Q: What does MGGAC give for Al4 Rh5 Tl1 in P4/mmm (+3.6% shear, axes [100] and [001])?
A: The calculated E_gap is 0.00 eV.

Task: estimate the r²SCAN result for Co1 Sc5 in C2/m (+1% biaxial strain in (001), no Poisson relaxation).
Answer: density of electronic states g(E) within roughly 0.2 eV on either side of the Fermi level 1.216 states/eV per atom, strain energy 1.936 meV/atom and average in-plane stress (σxx + σyy)/2 (tensile > 0) 1.614 GPa

Q: What does HSE give for Cs3 F6 In1 in I4/mmm?
A: The calculated Eg^dir is 7.305 eV and the median photon energy of the optical transitions is 15.27 eV.

Q: What does r²SCAN give for Al5 Co2 Cu2 Ni1 in Cm?
A: The ρ is 5.608 g cm⁻³, the mean NN distance is 2.404 angstrom, the lattice parameter along the a axis is 11.69 angstrom, the unit-cell edge length b is 4.007 angstrom, the c lattice constant is 6.645 angstrom and the cell angle beta (conventional cell) is 123.4 °.